Compound	Space group	System	Method	Remark	⁹¹Zr Fermi contact term A_iso [MHz]
baddeleyite (ZrO2)	-	vacancy–C complex (V_O–C_O), charge +1, spin 1/2, on the O site with 4 Zr at a mean 2.21 Å and the O site with 3 Zr at a mean 2.09 Å, about C1 symmetry, nucleus: Zr with 5 O at 2.05 to 2.18 Å and 1 C at 2.18 Å, 2.18 Å from the atom with the most spin	PBEsol on HSE06 geometries	this charge is never the stable one; the isotropic part is numerically unsure by about 3 MHz; the isotropic part lacks core polarization	-12.5
ordered Hf0.5Zr0.5O2	Pc	H–vacancy complex (H_i–V_O), polar orthorhombic phase, Hf and Zr in alternate (001) planes, charge -2, spin 1/2, on the O site with 1 Hf and 2 Zr at a mean 2.11 Å, about C1 symmetry, nucleus: Zr with 1 H at 2.10 Å and 6 O at 2.10 to 2.75 Å, 3.17 Å from the atom with the most spin	PBEsol on HSE06 geometries	hardly checked against measurements for such a metal; much of the isotropic part may be the PAW potential's error; the isotropic part is numerically unsure by about 3 MHz; the orbital term is left out, and may be large; the isotropic part lacks core polarization	-49.3